DFT results

compound, system, theory, remark, "energy of the transition state less that on the clean surface, both relative to the gas [eV]"
reaction Ru(cymene)(chd)* → Ru(chd)* + cymene* on Ru(10-15) precovered with 5.9 NH per nm², "1.69 nm² cell, chd: 1,3-cyclohexadiene, cymene: p-cymene", rev-vdW-DF2, "this method missed its lab check on clean surfaces' barriers; the barrier may be far too high, as the path may not begin at the reactant's lowest pose; the layer rearranges into a higher form than its reference, and a lower one may exist; the search may have missed a lower arrangement of the layer; the clean surface was searched harder than the layer", 3.81